Relaxed structures from a DFT study of C on Si's site near the interface of nitrided SiO2 on 4H-SiC(11-20)

They can include metastable forms and reference structures, such as a clean host or a free molecule. Learned potentials proposed many of the starting structures, and made any amorphous part.

A periodic cell (C69H4N12O60Si106, charge -2), relaxed in r2SCAN:
251
Lattice="10.6618 0 0 0 10.0772 0 0.2082 1.0451 27.3764" pbc="T T T"
Si 2.637 0.166 0.624
C 2.724 2.128 0.573
Si 8.018 0.4 0.747
Si 0.947 2.877 0.657
Si 9.951 5.383 0.698
Si 6.199 7.812 0.731
C 6.305 9.686 0.716
Si 6.266 2.85 0.8
Si 4.588 5.283 0.795
Si 0.938 7.838 0.793
N 7.854 2.15 0.915
N 0.878 4.642 0.859
N 6.213 4.604 0.903
N 4.622 7.037 0.912
N 10.01 7.135 0.903
N 1.007 9.602 0.867
C 0.042 2.125 2.145
C 8.934 4.665 2.13
C 3.621 9.656 2.142
Si 0.079 0.236 2.201
Si 5.379 0.26 2.224
Si 3.584 2.743 2.224
Si 8.912 2.775 2.195
C 3.583 4.64 2.229
Si 1.819 5.27 2.223
Si 7.164 5.281 2.215
C 1.876 7.151 2.232
C 7.207 7.168 2.161
Si 3.648 7.75 2.229
Si 8.982 7.796 2.2
C 8.965 9.698 2.169
C 5.348 2.143 2.255
Si 2.72 0.217 3.742
C 2.695 2.117 3.738
Si 0.919 2.75 3.748
Si 9.824 5.282 3.747
C 6.288 9.69 3.744
Si 8.073 0.246 3.762
C 8.065 2.15 3.759
Si 6.272 2.765 3.784
C 0.937 4.644 3.757
C 6.287 4.659 3.767
Si 4.496 5.273 3.783
C 4.519 7.175 3.777
C 9.832 7.183 3.758
Si 0.96 7.794 3.781
Si 6.3 7.798 3.756
C 0.939 9.687 3.766
Si 0.064 0.239 5.335
Si 5.394 0.238 5.302
C 0.052 2.132 5.288
C 5.382 2.134 5.298
Si 3.6 2.75 5.302
Si 8.941 2.759 5.312
C 3.606 4.641 5.299
C 8.941 4.649 5.28
Si 1.827 5.275 5.309
Si 7.168 5.282 5.31
C 1.843 7.173 5.3
C 7.179 7.177 5.285
Si 3.621 7.797 5.316
Si 8.955 7.799 5.309
C 3.614 9.686 5.284
C 8.947 9.687 5.295
C 2.718 2.133 6.831
C 8.048 2.135 6.834
Si 6.273 2.758 6.846
C 0.946 4.645 6.829
C 6.277 4.649 6.832
Si 4.5 5.278 6.848
Si 9.837 5.28 6.839
C 4.507 7.176 6.838
C 9.843 7.174 6.827
Si 6.282 7.799 6.838
C 6.276 9.687 6.831
Si 0.939 2.755 6.85
Si 0.958 7.801 6.861
C 0.949 9.689 6.881
Si 2.72 10.317 6.857
Si 8.059 10.319 6.853
C 7.179 7.173 8.35
C 5.382 2.135 8.363
C 10.714 2.137 8.367
Si 3.602 2.756 8.392
Si 8.946 2.754 8.387
C 3.612 4.647 8.366
C 8.942 4.639 8.357
Si 1.837 5.296 8.375
Si 7.175 5.28 8.376
C 1.845 7.179 8.366
Si 3.606 7.803 8.389
Si 8.958 7.792 8.378
C 3.594 9.692 8.396
C 8.955 9.682 8.37
Si 5.393 10.319 8.39
Si 10.722 10.323 8.476
C 2.708 2.139 9.918
C 8.052 2.138 9.908
Si 6.286 2.759 9.9
C 6.28 4.649 9.897
C 0.958 4.66 9.876
Si 4.509 5.281 9.905
Si 9.834 5.263 9.911
C 9.839 7.135 9.872
C 4.528 7.178 9.902
Si 6.309 7.802 9.904
C 6.327 9.689 9.897
Si 8.138 10.323 9.947
Si 0.908 2.761 9.951
Si 0.929 7.8 9.959
Si 2.659 10.321 9.962
C 0.868 9.663 10.076
C 5.392 2.143 11.419
C 10.696 2.288 11.42
C 3.635 4.647 11.434
C 8.904 4.656 11.444
Si 1.842 5.253 11.426
Si 7.162 5.303 11.436
C 1.891 7.133 11.404
C 7.199 7.186 11.414
Si 3.639 7.791 11.445
Si 9.058 7.807 11.432
C 3.627 9.69 11.444
C 9.123 9.671 11.443
Si 5.416 10.32 11.407
Si 8.979 2.749 11.454
Si 3.597 2.76 11.451
C 10.725 9.491 11.469
Si 0.868 2.712 12.932
Si 9.854 5.263 12.948
Si 0.966 7.788 12.886
C 0.887 9.649 12.901
C 6.337 9.692 12.927
Si 2.642 10.339 12.931
C 2.662 2.145 13.012
C 8.033 2.124 13.033
Si 6.271 2.764 12.971
C 0.948 4.636 12.986
C 6.272 4.656 13.012
Si 4.49 5.288 12.994
C 9.886 7.124 12.979
C 4.568 7.174 13.014
Si 6.341 7.796 12.957
Si 8.147 10.3 12.96
N 5.224 2.137 14.247
N 2.007 7.114 14.221
N 10.59 1.999 14.306
N 3.499 4.625 14.313
N 7.328 7.133 14.277
N 9.02 9.569 14.342
Si 5.332 10.45 14.314
Si 3.632 2.867 14.43
Si 1.881 5.388 14.393
Si 7.256 5.373 14.444
Si 3.564 7.83 14.444
Si 8.95 7.804 14.422
C 3.61 9.694 14.421
Si 10.612 10.324 14.447
Si 9.01 2.743 14.519
C 9.003 4.648 14.546
H 3.135 10.057 15.342
O 6.277 10.078 15.571
O 0.929 5.164 15.738
H 8.435 2.25 15.796
O 6.47 4.927 15.799
O 9.631 7.104 15.766
Si 9.986 5.494 15.89
O 4.168 7.362 15.901
O 3.145 2.519 15.982
O 0.488 9.886 15.998
O 4.154 4.689 17.132
Si 6.373 10.01 17.139
Si 5.739 5.054 17.203
Si 3.338 3.319 17.381
O 9.548 5.042 17.402
Si 4.634 7.601 17.413
O 7.758 9.331 17.562
Si 0.546 9.962 17.618
O 5.137 9.118 17.673
O 6.423 1.407 17.759
O 5.836 6.567 17.757
O 0.417 1.428 18.083
O 1.916 3.574 18.09
O 6.404 4.007 18.244
O 1.953 9.418 18.228
O 4.223 2.499 18.489
O 3.438 7.327 18.477
O 10.085 9.153 18.503
Si 5.831 2.566 18.681
Si 0.953 2.638 18.984
Si 9.883 4.997 18.967
Si 8.538 9.275 18.959
O 0.445 6.016 19.319
Si 2.735 8.509 19.313
O 10.33 3.511 19.436
O 7.921 8.01 19.763
O 8.636 5.467 19.911
O 8.274 10.569 19.925
O 3.906 9.336 20.066
O 6.311 2.325 20.198
O 1.803 2.129 20.271
O 1.779 7.91 20.486
Si 0.667 6.777 20.729
Si 8.445 6.853 20.744
Si 7.211 1.198 20.927
O 9.908 7.388 21.23
O 6.142 10.149 21.436
Si 4.555 9.785 21.464
Si 2.344 1.826 21.745
O 3.747 1.044 21.861
O 1.05 5.715 21.904
O 7.47 6.63 22.013
O 8.057 1.96 22.095
O 1.175 0.963 22.48
O 4.313 8.588 22.529
O 2.634 3.162 22.627
O 9.695 4.109 22.644
O 7.015 4.222 22.924
Si 8.333 3.269 23.019
Si 0.189 5.157 23.161
Si 6.852 5.802 23.275
O 5.313 6.311 23.542
Si 4.944 7.887 23.837
O 10.182 6.365 23.974
O 6.397 8.533 24.061
Si 1.024 10.84 24.077
Si 2.318 3.391 24.2
O 1.211 4.549 24.248
O 10.135 10.717 24.444
O 1.913 9.587 24.534
O 8.582 2.778 24.551
O 7.697 5.985 24.656
O 1.644 2.06 24.823
O 7.56 10.521 25.013
O 3.603 3.741 25.096
Si 9.102 6.658 25.122
O 4.006 8.224 25.128
O 8.886 8.258 25.052
Si 8.893 1.333 25.2
Si 7.431 8.933 25.21
Si 2.853 9.173 25.786
Si 4.043 3.989 26.637
O 9.541 6.123 26.582
O 6.903 8.4 26.63
O 3.394 10.492 26.622
O 9.164 1.322 26.783
O 5.598 3.473 26.837
H 0.419 3.615 26.792
O 1.888 8.368 26.802
O 4.115 5.619 26.851
H 5.972 11.08 27.204

A periodic cell (C69H4N12O60Si106, charge +1, net moment 1 μB), relaxed in HSE06:
251
Lattice="10.6618 0 0 0 10.0772 0 0.2082 1.0451 27.3764" pbc="T T T"
Si 2.627 0.178 0.612
C 2.718 2.139 0.58
Si 0.947 2.891 0.646
Si 8.007 0.411 0.733
Si 9.95 5.396 0.687
Si 6.193 7.825 0.722
C 6.295 9.698 0.716
Si 6.258 2.862 0.794
Si 4.586 5.293 0.794
Si 0.933 7.852 0.784
N 7.841 2.158 0.925
N 6.205 4.611 0.915
N 0.871 4.651 0.87
N 4.625 7.043 0.93
N 10.011 7.143 0.917
N 1.002 9.612 0.875
C 0.033 2.136 2.14
C 8.929 4.676 2.13
C 3.612 9.667 2.143
Si 0.067 0.248 2.179
Si 5.368 0.272 2.207
Si 3.575 2.752 2.208
Si 8.905 2.785 2.178
C 3.576 4.649 2.234
Si 1.814 5.282 2.21
Si 7.16 5.293 2.204
C 1.873 7.162 2.234
C 7.203 7.18 2.164
Si 3.643 7.76 2.219
Si 8.977 7.806 2.185
C 8.956 9.708 2.164
C 5.338 2.154 2.256
Si 2.712 0.227 3.716
Si 8.06 0.257 3.728
C 2.685 2.126 3.734
Si 0.912 2.761 3.717
Si 9.817 5.291 3.721
Si 6.293 7.806 3.733
C 6.279 9.698 3.737
C 8.055 2.158 3.753
Si 6.264 2.776 3.762
C 0.929 4.653 3.755
C 6.279 4.669 3.765
Si 4.49 5.284 3.764
C 4.514 7.184 3.779
C 9.827 7.191 3.755
Si 0.952 7.801 3.759
C 0.932 9.694 3.755
Si 5.381 0.248 5.268
Si 0.048 0.251 5.281
C 0.042 2.143 5.272
C 5.372 2.142 5.288
Si 3.594 2.76 5.268
Si 8.931 2.771 5.279
C 3.599 4.65 5.294
C 8.933 4.659 5.271
Si 1.825 5.284 5.28
Si 7.159 5.292 5.286
C 1.839 7.181 5.298
C 7.17 7.186 5.279
Si 3.615 7.806 5.293
Si 8.943 7.807 5.278
C 3.603 9.695 5.276
C 8.935 9.696 5.276
C 2.709 2.142 6.818
C 8.037 2.142 6.818
Si 0.939 2.773 6.792
Si 6.26 2.769 6.811
C 0.941 4.661 6.823
C 6.267 4.657 6.823
Si 4.49 5.288 6.819
Si 9.828 5.288 6.8
C 4.494 7.184 6.837
C 9.836 7.18 6.812
Si 0.947 7.8 6.823
Si 6.271 7.805 6.806
C 0.945 9.69 6.841
C 6.255 9.694 6.817
Si 2.717 10.328 6.819
Si 8.031 10.327 6.793
C 5.371 2.144 8.346
C 10.703 2.142 8.322
Si 3.601 2.771 8.348
Si 8.927 2.773 8.338
C 8.937 4.653 8.341
Si 7.163 5.286 8.343
C 7.174 7.178 8.334
Si 8.945 7.79 8.33
C 8.934 9.685 8.329
Si 10.678 10.347 8.323
C 3.602 4.66 8.358
Si 1.825 5.287 8.358
C 1.826 7.205 8.381
Si 3.611 7.806 8.373
C 3.57 9.697 8.392
Si 5.37 10.329 8.351
Si 8.055 10.343 9.832
C 2.718 2.145 9.902
C 8.028 2.138 9.873
Si 0.943 2.725 9.855
Si 6.256 2.771 9.869
C 0.934 4.614 9.889
C 6.282 4.659 9.887
Si 4.507 5.283 9.883
Si 9.829 5.256 9.875
C 4.528 7.178 9.898
C 9.848 7.15 9.856
Si 0.924 7.816 9.917
Si 6.308 7.795 9.87
C 6.297 9.684 9.876
Si 2.684 10.347 9.946
C 0.8 9.781 10.06
C 10.495 10.458 11.009
C 10.652 1.869 11.304
C 5.391 2.14 11.401
Si 8.903 2.707 11.428
Si 3.604 2.757 11.442
C 3.629 4.647 11.416
C 8.951 4.6 11.417
Si 1.84 5.24 11.407
Si 7.182 5.28 11.417
C 1.859 7.169 11.406
C 7.243 7.201 11.388
Si 3.65 7.78 11.44
Si 9.048 7.811 11.384
C 9.184 9.784 11.352
Si 5.419 10.318 11.4
C 3.617 9.678 11.451
C 0.929 4.521 12.915
Si 9.863 5.241 12.928
C 9.929 7.14 12.917
Si 6.369 7.782 12.944
C 6.383 9.68 12.899
C 2.681 2.092 13.007
C 8.038 2.122 13.014
Si 0.891 2.587 12.954
Si 6.264 2.758 12.953
C 6.292 4.647 12.989
Si 4.505 5.264 12.972
C 4.598 7.148 12.986
Si 1.042 7.72 12.998
Si 2.774 10.3 13.023
Si 8.172 10.317 12.96
C 1.14 9.534 13.404
N 5.247 2.101 14.217
N 2.079 6.99 14.203
N 7.362 7.114 14.238
N 10.58 1.941 14.271
N 3.521 4.562 14.269
N 9.062 9.544 14.281
Si 5.44 10.424 14.35
Si 3.666 2.822 14.45
Si 1.907 5.269 14.372
Si 7.261 5.361 14.448
Si 8.972 7.782 14.392
Si 9.016 2.748 14.507
C 9.019 4.647 14.519
Si 3.638 7.757 14.466
C 3.748 9.633 14.476
Si 10.622 10.287 14.642
H 3.266 9.998 15.392
O 6.435 10.105 15.565
O 0.93 5.082 15.675
O 9.697 7.087 15.69
H 8.45 2.236 15.77
O 6.476 4.929 15.785
Si 10.008 5.476 15.891
O 4.206 7.262 15.893
O 3.163 2.48 15.969
O 0.363 9.916 16.181
O 4.165 4.637 17.082
Si 5.741 5.02 17.209
Si 6.423 9.989 17.155
Si 3.344 3.283 17.393
O 9.566 5.07 17.386
Si 4.643 7.567 17.42
O 5.15 9.091 17.562
O 7.788 9.314 17.619
O 6.413 1.385 17.757
O 5.832 6.528 17.765
Si 0.511 9.968 17.811
O 1.906 3.537 18.046
O 0.376 1.435 18.209
O 6.414 3.963 18.212
O 1.946 9.427 18.31
O 3.419 7.332 18.438
O 4.228 2.473 18.482
O 10.069 9.13 18.65
Si 5.833 2.539 18.699
Si 0.951 2.68 19.036
Si 9.879 5.046 18.976
Si 8.51 9.276 19.06
O 0.437 6.061 19.309
O 10.33 3.567 19.43
Si 2.756 8.485 19.357
O 7.858 8.028 19.84
O 8.614 5.511 19.875
O 8.248 10.594 19.963
O 3.976 9.267 20.062
O 6.295 2.321 20.21
O 1.822 2.219 20.305
O 1.805 7.881 20.517
Si 0.658 6.779 20.749
Si 8.426 6.856 20.781
Si 7.19 1.213 20.979
O 9.896 7.392 21.231
Si 4.56 9.767 21.48
O 6.136 10.157 21.474
O 3.728 1.021 21.811
Si 2.358 1.847 21.766
O 1.018 5.693 21.896
O 7.467 6.598 22.041
O 8.035 1.978 22.127
O 1.177 0.994 22.485
O 4.302 8.588 22.552
O 2.691 3.159 22.652
O 9.661 4.123 22.663
O 6.983 4.216 22.97
Si 8.309 3.282 23.055
Si 10.832 5.151 23.17
Si 6.833 5.795 23.309
O 5.302 6.316 23.571
Si 4.936 7.889 23.856
O 10.186 6.365 23.988
O 6.388 8.535 24.076
Si 1.022 10.856 24.079
Si 2.322 3.395 24.206
O 1.2 4.535 24.238
O 1.903 9.599 24.538
O 10.137 10.731 24.452
O 8.573 2.784 24.578
O 7.693 5.989 24.677
O 1.653 2.065 24.832
O 7.562 10.521 25.035
O 3.594 3.76 25.113
Si 9.099 6.663 25.122
O 4.002 8.236 25.146
O 8.884 8.26 25.064
Si 8.891 1.336 25.202
Si 7.431 8.934 25.211
Si 2.844 9.183 25.778
Si 4.04 4.004 26.636
O 9.539 6.134 26.59
O 6.907 8.408 26.641
O 3.383 10.497 26.634
O 9.161 1.332 26.791
O 5.588 3.483 26.849
H 0.414 3.629 26.788
O 1.886 8.383 26.81
O 4.109 5.628 26.869
H 5.966 11.088 27.2

A periodic cell (C69H4N12O60Si106), relaxed in HSE06:
251
Lattice="10.6618 0 0 0 10.0772 0 0.2082 1.0451 27.3764" pbc="T T T"
Si 2.635 0.163 0.625
C 2.724 2.125 0.587
Si 8.016 0.401 0.745
Si 0.951 2.876 0.664
Si 9.952 5.382 0.697
Si 6.2 7.81 0.734
C 6.304 9.684 0.726
Si 6.263 2.847 0.808
Si 4.59 5.277 0.804
Si 0.942 7.837 0.797
N 7.848 2.146 0.937
N 0.875 4.637 0.877
N 6.211 4.597 0.923
N 4.631 7.028 0.934
N 10.018 7.129 0.923
N 1.009 9.598 0.886
C 8.935 4.662 2.139
Si 0.078 0.233 2.201
Si 5.378 0.257 2.223
C 0.041 2.122 2.155
Si 3.582 2.737 2.222
Si 8.911 2.771 2.196
C 3.582 4.635 2.241
Si 1.818 5.267 2.225
Si 7.165 5.278 2.217
C 1.88 7.147 2.243
C 7.21 7.165 2.171
Si 3.651 7.745 2.231
Si 8.985 7.792 2.2
C 3.621 9.652 2.151
C 8.965 9.695 2.173
C 5.345 2.139 2.267
Si 2.72 0.213 3.733
Si 8.072 0.243 3.75
C 2.693 2.111 3.745
Si 0.919 2.746 3.741
Si 9.824 5.278 3.738
Si 6.302 7.792 3.748
C 6.289 9.685 3.748
C 8.064 2.145 3.767
Si 6.272 2.761 3.779
C 0.936 4.639 3.767
C 6.286 4.655 3.775
Si 4.497 5.269 3.778
C 4.522 7.17 3.786
C 9.835 7.179 3.766
Si 0.961 7.788 3.775
C 0.94 9.681 3.772
Si 0.062 0.235 5.317
Si 5.394 0.234 5.288
C 0.051 2.128 5.292
C 5.381 2.129 5.301
Si 3.601 2.745 5.288
Si 8.941 2.756 5.302
C 3.606 4.636 5.303
C 8.942 4.646 5.283
Si 1.83 5.269 5.301
Si 7.167 5.278 5.302
C 1.846 7.167 5.307
C 7.179 7.172 5.288
Si 3.623 7.793 5.307
Si 8.953 7.795 5.298
C 3.614 9.682 5.285
C 8.947 9.684 5.293
C 2.719 2.128 6.831
C 8.048 2.131 6.836
Si 0.944 2.752 6.828
Si 6.272 2.756 6.831
C 0.947 4.643 6.837
C 6.276 4.645 6.834
Si 4.499 5.273 6.835
Si 9.836 5.276 6.822
C 4.506 7.17 6.842
C 9.844 7.168 6.827
Si 0.956 7.793 6.841
Si 6.283 7.794 6.822
C 6.273 9.682 6.828
Si 2.725 10.312 6.837
Si 8.054 10.314 6.829
C 0.952 9.681 6.875
C 7.183 7.168 8.345
C 5.383 2.133 8.36
C 10.712 2.126 8.357
Si 3.608 2.754 8.37
Si 8.942 2.756 8.367
C 3.61 4.646 8.368
C 8.946 4.642 8.356
Si 1.829 5.269 8.378
Si 7.174 5.277 8.359
C 1.837 7.184 8.38
Si 3.619 7.795 8.378
Si 8.957 7.788 8.357
C 3.596 9.684 8.389
C 8.951 9.676 8.356
Si 5.395 10.317 8.37
Si 10.71 10.318 8.423
C 2.721 2.128 9.912
C 8.05 2.129 9.899
Si 0.93 2.69 9.912
Si 6.278 2.76 9.886
C 0.937 4.598 9.905
C 6.289 4.65 9.895
Si 4.515 5.279 9.892
Si 9.836 5.255 9.897
C 4.535 7.174 9.901
C 9.853 7.152 9.882
Si 0.945 7.82 9.918
Si 6.313 7.797 9.881
C 6.325 9.684 9.889
Si 2.695 10.318 9.943
Si 8.118 10.321 9.905
C 0.853 9.746 10.089
C 10.709 1.906 11.424
C 5.393 2.143 11.409
Si 3.605 2.763 11.444
C 8.953 4.597 11.433
C 3.633 4.652 11.421
Si 1.842 5.247 11.411
Si 7.184 5.277 11.426
C 1.869 7.154 11.39
C 7.225 7.194 11.402
Si 3.647 7.791 11.435
Si 9.022 7.825 11.412
C 3.637 9.687 11.436
C 9.157 9.755 11.428
Si 5.422 10.319 11.397
C 10.716 10.301 11.444
Si 8.945 2.684 11.451
C 0.931 4.584 12.936
Si 9.858 5.265 12.934
C 9.908 7.154 12.933
Si 0.993 7.805 12.902
C 0.876 9.734 12.863
C 6.341 9.689 12.916
Si 2.679 10.341 12.928
C 2.676 2.142 13.011
C 8.029 2.12 13.03
Si 0.889 2.66 12.966
Si 6.263 2.766 12.96
C 6.282 4.659 12.996
Si 4.495 5.288 12.975
C 4.574 7.17 12.996
Si 6.346 7.794 12.952
Si 8.135 10.301 12.976
N 5.224 2.136 14.225
N 2.007 7.118 14.178
N 7.344 7.131 14.248
N 10.58 1.996 14.298
N 3.493 4.628 14.278
N 9.026 9.565 14.326
Si 5.342 10.451 14.318
Si 3.644 2.873 14.44
Si 1.881 5.37 14.359
Si 7.258 5.378 14.441
Si 3.581 7.825 14.439
Si 8.954 7.806 14.406
C 3.618 9.688 14.411
Si 9.005 2.764 14.516
C 9.012 4.665 14.524
Si 10.605 10.327 14.487
H 3.141 10.049 15.331
O 6.295 10.083 15.557
O 0.93 5.168 15.685
O 9.655 7.109 15.72
H 8.431 2.271 15.786
O 6.47 4.935 15.78
Si 9.994 5.504 15.887
O 4.146 7.345 15.883
O 3.152 2.529 15.97
O 0.488 9.893 16
O 4.158 4.683 17.092
Si 6.358 10.011 17.139
Si 5.737 5.055 17.194
Si 3.34 3.326 17.387
O 9.564 5.067 17.383
Si 4.615 7.596 17.404
O 5.103 9.12 17.615
O 7.73 9.329 17.574
Si 0.547 9.963 17.644
O 6.397 1.417 17.725
O 5.827 6.572 17.721
O 0.445 1.433 18.07
O 1.914 3.576 18.07
O 6.407 4.005 18.214
O 1.942 9.392 18.232
O 4.226 2.512 18.48
O 3.422 7.315 18.453
O 10.06 9.171 18.481
Si 5.833 2.57 18.675
Si 0.953 2.649 18.985
Si 9.88 5.006 18.964
Si 8.522 9.284 18.971
O 0.446 6.006 19.322
Si 2.733 8.486 19.323
O 10.31 3.509 19.389
O 7.92 8.014 19.765
O 8.625 5.481 19.879
O 8.264 10.58 19.921
O 3.922 9.293 20.055
O 6.319 2.33 20.178
O 1.786 2.162 20.279
O 1.778 7.887 20.485
Si 0.663 6.76 20.739
Si 8.44 6.852 20.743
Si 7.206 1.208 20.932
O 9.904 7.376 21.221
O 6.133 10.159 21.419
Si 4.553 9.78 21.454
Si 2.341 1.834 21.745
O 3.734 1.039 21.807
O 1.038 5.701 21.908
O 7.465 6.62 22.002
O 8.045 1.973 22.091
O 1.18 0.968 22.482
O 4.316 8.603 22.535
O 2.659 3.155 22.633
O 9.681 4.114 22.656
O 7.004 4.227 22.931
Si 8.319 3.275 23.026
Si 0.183 5.149 23.172
Si 6.847 5.807 23.275
O 5.313 6.324 23.54
Si 4.941 7.896 23.839
O 10.193 6.359 23.992
O 6.394 8.536 24.074
Si 1.022 10.845 24.078
Si 2.327 3.386 24.199
O 1.211 4.532 24.244
O 10.136 10.733 24.45
O 1.896 9.587 24.547
O 8.562 2.774 24.552
O 7.701 5.992 24.649
O 1.658 2.056 24.822
O 7.562 10.515 25.034
O 3.6 3.744 25.11
Si 9.103 6.657 25.124
O 4 8.234 25.128
O 8.886 8.255 25.065
Si 8.888 1.335 25.201
Si 7.432 8.929 25.217
Si 2.846 9.174 25.784
Si 4.044 3.989 26.642
O 9.537 6.128 26.592
O 6.907 8.401 26.642
O 3.386 10.488 26.636
O 9.157 1.337 26.788
H 0.419 3.613 26.804
O 1.893 8.371 26.817
O 5.593 3.47 26.856
O 4.115 5.613 26.872
H 5.973 11.076 27.213
